Calculated properties

1. EuAl$_{3}$B [Pm$\bar{3}$m, no. 221]: DFT (r2SCAN) bulk modulus 65 GPa
2. Gd$_{2}$MoO$_{5}$ [C2/m, no. 12]: DFT (PBE) density 7.29 g/cm³, energy above competing phases 19 meV/atom, cohesive energy 6.58 eV/atom, states at Fermi level 0.36 per eV per atom
3. hexagonal BaVSe$_{3}$: DFT (PBE) largest atomic moment 1.11 μB, magnetisation 0.08 T, size of the spin polarisation at Fermi level 75 %, lead of parallel spins over the best other order 14 meV per magnetic atom
4. NaMnO2 [Cmc21], double counting: following, kelvin: 600: PBEsol+DMFT at 600 K, paramagnetic paramagnet's largest lasting local moment along one axis by DMFT 3.9 μB, largest instantaneous local moment along one axis by DMFT 3.98 μB
5. half-Heusler ZrPdSn: DFT (r2SCAN) net moment 0.00 μB/atom
6. BaZnGe$_{2}$Se$_{6}$ [P3$_{1}$, no. 144], spin-unpolarized: HSEsol volume 26.2 Å³/atom
7. Sm$_{2}$MnFeO$_{6}$ [P2$_{1}$/c, no. 14]: r2SCAN+U energy of formation -2.91 eV/atom
8. Fe$_{4}$Ni$_{5}$As$_{5}$ [I$\bar{4}$, no. 82]: DFT (r2SCAN) density 7.04 g/cm³, energy above competing phases 59 meV/atom, cohesive energy 4.18 eV/atom, states at Fermi level 0.28 per eV per atom
9. Ba$_{6}$Fe$_{2}$O$_{9}$ [Cmmm, no. 65]: r2SCAN+U energy of formation -2.59 eV/atom
10. LiCrO2 [Fd-3m]: DFT (r2SCAN) theoretical least direct gap 2.96 eV
11. In2Th3I14 [C2]: hybrid DFT (HSE06) theoretical least direct gap 2.88 eV
12. rhombohedral iron(III) fluoride: r2SCAN+U density 3.65 g/cm³, energy above competing phases -275 meV/atom; vs lab value: density 3.5 g/cm³